Simulation summary

amorphous oxide with a metal composition of In:Ga:Zn = 1:4:1, Ga atom (bonded to 4 O; 3.88 Å from the defect) at an O vacancy holding one H (charge -1; as H on metal; the missing O was bonded to 1 In and 2 Ga; nearest metals In at 1.7 Å, Ga at 1.9 Å, Ga at 1.9 Å, Ga at 3.2 Å and Ga at 3.6 Å) by LAK on r2SCAN geometries (remark: such values missed their lab check; a learned potential made the glass; metals trap two of the electrons, and in HSE06 such forms are almost never as stable as charge +1) → quadrupole interaction constant C_Q of the ⁷¹Ga nucleus -21.9 MHz
a-Ga-Zn-O (cation ratio Ga:Zn = 2:1), Ga atom (bonded to 4 O; 3.34 Å from the defect) at an O vacancy (charge 0; the missing O was bonded to 3 Ga; nearest metals Ga at 1.4 Å, Ga at 2.2 Å, Ga at 2.8 Å, Zn at 3.3 Å and Ga at 3.3 Å) by LAK on r2SCAN geometries (remark: such values missed their lab check; a learned potential made the glass) → quadrupole interaction constant C_Q of the ⁷¹Ga nucleus -18.4 MHz
a-In-Ga-O (cation ratio In:Ga = 1:5), Ga atom (bonded to 5 O; 2.47 Å from the defect) at interstitial H (charge +1; as a hydroxyl; nearest metals Ga at 2.3 Å, Ga at 2.5 Å, Ga at 2.5 Å, Ga at 2.7 Å and Ga at 3.2 Å) by LAK on r2SCAN geometries (remark: such values missed their lab check; a learned potential made the glass; the sign means little, as η is near 1) → quadrupole interaction constant C_Q of the ⁷¹Ga nucleus 15.8 MHz
amorphous Ga-Zn oxide (Ga:Zn = 5:1), Ga atom (bonded to 4 O at 1.80 to 1.88 Å), defect-free, quenched sample 6 by r2SCAN (remark: such values missed their lab check; a learned potential made the glass) → quadrupole interaction constant C_Q of the ⁷¹Ga nucleus -11.7 MHz, quadrupolar asymmetry 0.73
low-density amorphous InGaZnO4 (5.24 g/cm³), Ga atom (bonded to 4 O; 2.83 Å from the defect) at an O vacancy (charge +2; the missing O was bonded to 1 In, 1 Ga and 1 Zn; nearest metals Ga at 2.4 Å, In at 2.5 Å, Zn at 2.6 Å, Ga at 2.8 Å and Zn at 3.3 Å) by HSE06 on r2SCAN geometries (remark: such values missed their lab check; a learned potential made the glass) → quadrupole interaction constant C_Q of the ⁷¹Ga nucleus -13.5 MHz
a-Ga-Zn-O (cation ratio Ga:Zn = 1:2), Ga atom (with a share of the trapped electrons; neighbours O at 1.98, 1.98 and 2.12 Å; nearest metal Ga at 3.11 Å; 2.49 Å from the defect) at interstitial H (charge -1; as a hydroxyl; nearest metals Zn at 2.5 Å, Ga at 2.5 Å, Zn at 2.6 Å, Ga at 2.7 Å and Zn at 2.8 Å) by HSE06 on r2SCAN geometries (remark: such values missed their lab check; a learned potential made the glass; it may ionize in a larger cell; metals trap two of the electrons, and in HSE06 such forms are almost never as stable as charge +1; the sign means little, as η is near 1) → quadrupole interaction constant C_Q of the ⁷¹Ga nucleus -20.6 MHz, quadrupolar asymmetry 0.97
a-In-Ga-O (cation ratio In:Ga = 1:2), Ga atom (bonded to 5 O; 3.12 Å from the defect) at interstitial H (charge -1; as a hydroxyl; nearest metals Ga at 2.5 Å, In at 2.7 Å, Ga at 3.1 Å, In at 3.2 Å and Ga at 3.2 Å) by r2SCAN (remark: such values missed their lab check; a learned potential made the glass; the structure isn't a minimum in HSE06; metals trap two of the electrons, and in HSE06 such forms are almost never as stable as charge +1; includes a lasting rearrangement of the glass) → quadrupole interaction constant C_Q of the ⁷¹Ga nucleus 14.0 MHz, quadrupolar asymmetry 0.13
a-Ga-Zn-O (cation ratio Ga:Zn = 1:1), Ga atom (bonded to 4 O; 3.11 Å from the defect) at an O vacancy (charge +2; the missing O was bonded to 2 Ga and 1 Zn; nearest metals Zn at 2.5 Å, Ga at 2.9 Å, Ga at 2.9 Å, Zn at 2.9 Å and Ga at 3.1 Å) by r2SCAN (remark: such values missed their lab check; a learned potential made the glass; includes a lasting rearrangement of the glass) → quadrupole interaction constant C_Q of the ⁷¹Ga nucleus 15.1 MHz, quadrupolar asymmetry 0.43
glassy Ga2O3, Ga atom (bonded to 5 O; 3.98 Å from the defect) at interstitial H (charge -1; as H on metal; nearest metals Ga at 1.5 Å, Ga at 2.6 Å, Ga at 2.6 Å, Ga at 2.7 Å and Ga at 3.4 Å) by HSE06 on r2SCAN geometries (remark: such values missed their lab check; a learned potential made the glass; usually not the lowest form at this charge) → quadrupole interaction constant C_Q of the ⁷¹Ga nucleus -19.9 MHz
amorphous oxide with a metal composition of In:Ga:Zn = 2:3:1, Ga atom (bonded to 4 O; 3.62 Å from the defect) at an O vacancy (charge 0; the missing O was bonded to 2 In, 1 Ga and 1 Zn; nearest metals Zn at 1.6 Å, Ga at 1.7 Å, In at 2.4 Å, In at 2.6 Å and In at 3.5 Å) by r2SCAN (remark: such values missed their lab check; a learned potential made the glass) → quadrupole interaction constant C_Q of the ⁷¹Ga nucleus -7.5 MHz, quadrupolar asymmetry 0.67
a-Ga-Zn-O (cation ratio Ga:Zn = 1:5), Ga atom (bonded to 4 O and 1 H; to 5 O without the defect; 1.83 Å from the defect) at an O vacancy holding one H (charge -1; as H on metal; the missing O was bonded to 1 Ga and 3 Zn; nearest metals Zn at 1.6 Å, Zn at 2.2 Å, Zn at 2.2 Å, Ga at 2.3 Å and Zn at 3.3 Å) by LAK on r2SCAN geometries (remark: such values missed their lab check; a learned potential made the glass; it may ionize in a larger cell; metals trap two of the electrons, and in HSE06 such forms are almost never as stable as charge +1) → quadrupole interaction constant C_Q of the ⁷¹Ga nucleus -15.9 MHz
amorphous oxide with a metal composition of In:Ga:Zn = 2:1:1, Ga atom (bonded to 4 O; to 5 O without the defect; 2.67 Å from the defect) at interstitial H (charge -1; as a hydroxyl; nearest metals Ga at 2.4 Å, In at 2.5 Å, Ga at 2.7 Å, Zn at 2.7 Å and In at 2.7 Å) by r2SCAN (remark: such values missed their lab check; a learned potential made the glass; metals trap two of the electrons, and in HSE06 such forms are almost never as stable as charge +1; includes a lasting rearrangement of the glass) → quadrupole interaction constant C_Q of the ⁷¹Ga nucleus 10.1 MHz, quadrupolar asymmetry 0.32
amorphous In-Ga-Zn oxide (In:Ga:Zn = 1:2:1), Ga atom (neighbours O at 1.75, 1.79 and 1.83 Å; nearest metal Zn at 2.59 Å; 2.38 Å from the defect) at an O vacancy (charge +2; the missing O was bonded to 2 In and 1 Ga; nearest metals Ga at 2.4 Å, In at 2.4 Å, In at 2.4 Å, Zn at 3.0 Å and In at 3.6 Å) by LAK on r2SCAN geometries (remark: such values missed their lab check; a learned potential made the glass) → quadrupole interaction constant C_Q of the ⁷¹Ga nucleus 55.1 MHz, quadrupolar asymmetry 0.59
amorphous oxide with a metal composition of In:Ga:Zn = 3:2:1, Ga atom (bonded to 4 O at 1.79 to 1.86 Å), defect-free, quenched sample 4 by HSE06 on r2SCAN geometries (remark: such values missed their lab check; a learned potential made the glass) → quadrupole interaction constant C_Q of the ⁷¹Ga nucleus 11.6 MHz
amorphous oxide with a metal composition of In:Ga:Zn = 2:1:3, Ga atom (bonded to 4 O at 1.81 to 1.97 Å), defect-free, quenched sample 7 by r2SCAN (remark: such values missed their lab check; a learned potential made the glass; the sign means little, as η is near 1) → quadrupole interaction constant C_Q of the ⁷¹Ga nucleus 22.6 MHz, quadrupolar asymmetry 0.91
a-In-Ga-O (cation ratio In:Ga = 2:1), Ga atom (bonded to 5 O; 3.71 Å from the defect) at interstitial H (charge -1; as H on metal; nearest metals In at 1.8 Å, In at 1.9 Å, In at 2.9 Å, In at 3.0 Å and Ga at 3.7 Å) by r2SCAN (remark: such values missed their lab check; a learned potential made the glass; usually not the lowest form at this charge) → quadrupole interaction constant C_Q of the ⁷¹Ga nucleus 23.9 MHz, quadrupolar asymmetry 0.85
a-In-Ga-O (cation ratio In:Ga = 1:1), Ga atom (bonded to 4 O; 3.38 Å from the defect) at an O vacancy holding two H (charge 0; as two H on metals; the missing O was bonded to 3 Ga; nearest metals Ga at 1.6 Å, Ga at 2.1 Å, Ga at 2.4 Å, In at 3.3 Å and Ga at 3.4 Å) by LAK on r2SCAN geometries (remark: such values missed their lab check; a learned potential made the glass; includes a lasting rearrangement of the glass) → quadrupole interaction constant C_Q of the ⁷¹Ga nucleus 13.2 MHz
amorphous oxide with a metal composition of In:Ga:Zn = 1:1:2, Ga atom (bonded to 4 O; 3.81 Å from the defect) at interstitial H (charge +1; as a hydroxyl; nearest metals In at 2.7 Å, In at 2.8 Å, Zn at 2.9 Å, Zn at 2.9 Å and Ga at 3.1 Å) by r2SCAN (remark: such values missed their lab check; a learned potential made the glass) → quadrupole interaction constant C_Q of the ⁷¹Ga nucleus 8.8 MHz, quadrupolar asymmetry 0.27
amorphous oxide with a metal composition of In:Ga:Zn = 1:3:2, Ga atom (bonded to 5 O; 2.43 Å from the defect) at an O vacancy (charge +2; the missing O was bonded to 1 In and 2 Ga; nearest metals In at 2.2 Å, Ga at 2.4 Å, Ga at 2.8 Å, Ga at 2.9 Å and Zn at 3.0 Å) by LAK on r2SCAN geometries (remark: such values missed their lab check; a learned potential made the glass) → quadrupole interaction constant C_Q of the ⁷¹Ga nucleus 22.9 MHz